1. Mn4AlGe [#26], point defect Ga_Al, 1/4 substitution: GGA-PBEsol (remark: doubtful: it relaxed to a cell whose proportions differ from the given one's by over 8%) density of states within about 0.4 eV of the Fermi level 0.916 states/eV per atom, spin polarisation near the Fermi level 16.27 %, net spin moment of the cell 28.89 μB, largest spin moment on one atom 2.008 μB
2. V4MoPt5 [#123], point defect Au_Pt (site 2 of 3), doped with 20% gold: r²SCAN density of states within about 0.4 eV of the Fermi level 0.792 states/eV per atom
3. Ba2RhBiN [#123], point defect B_N, 1/6 substitution: GGA-PBEsol (remark: doubtful: the cell isn't fully relaxed) density of states within about 0.4 eV of the Fermi level 0.551 states/eV per atom
4. ScPd5As [#123], point defect Si_As, 1/4 substitution: r²SCAN density of states within about 0.4 eV of the Fermi level 0.216 states/eV per atom
5. HfTi2Cr2N5 [#160], point defect Mo_Ti (site 1 of 2), 1/8 substitution: GGA-PBEsol density of states within about 0.4 eV of the Fermi level 0.464 states/eV per atom, spin polarisation near the Fermi level 19.38 %, net spin moment of the cell 18.91 μB, largest spin moment on one atom 2.192 μB
6. Sr3Ag2Fe2O5S2 [#139], point defect v_Fe (q = 0), 28 atoms/cell: SOGGA (remark: not the ground state) density of states within about 0.4 eV of the Fermi level 0.285 states/eV per atom, spin polarisation near the Fermi level -23.91 %, net spin moment of the cell 11.37 μB, largest spin moment on one atom 3.308 μB
7. Cd2ZrScBi2 [#115]: r²SCAN density of states within about 0.4 eV of the Fermi level 0.569 states/eV per atom, energy of mixing from CdScBi and CdZrBi in the P4/nmm structure 34.17 meV/atom
8. Y2HfPt3Si4 [#115], point defect v_Y (q = 0), 30 atoms/cell: r2SCAN+SOC density of states within about 0.4 eV of the Fermi level 0.373 states/eV per atom
9. Mg2RuPt9 [#123], point defect Au_Pt (site 3 of 4), 1/18 substitution: GGA-PBEsol density of states within about 0.4 eV of the Fermi level 0.947 states/eV per atom
10. Si4C [Imm2], Bi substituting for Si (site 2 of 5), 1 in 40: r2SCAN+SOC density of states within about 0.4 eV of the Fermi level 0.098 states/eV per atom
11. La2Pd3Si3 [Pmmn]: GGA-PBEsol density of states within about 0.4 eV of the Fermi level 0.608 states/eV per atom
12. Hf6PtSn [#200], point defect Ir_Pt, 1/4 substitution: r2SCAN+SOC density of states within about 0.4 eV of the Fermi level 0.923 states/eV per atom
13. W3ReS2Se6 [#6], point defect Ta_W (site 2 of 3), 1/6 substitution: r2SCAN+D3(BJ) density of states within about 0.4 eV of the Fermi level 0.265 states/eV per atom
14. PtCuAl6 [#47], point defect Au_Pt, doped with 25% gold: OFR2 (remark: doubtful: the k-mesh, or the interpolation on it, may be too coarse) density of states within about 0.4 eV of the Fermi level 0.357 states/eV per atom
15. Mg2ScZn9 [#12]: r2SCAN+D3(BJ) density of states within about 0.4 eV of the Fermi level 0.312 states/eV per atom
16. WC-type WN, point defect Ag_W, 1/18 substitution: r2SCAN-L density of states within about 0.4 eV of the Fermi level 0.404 states/eV per atom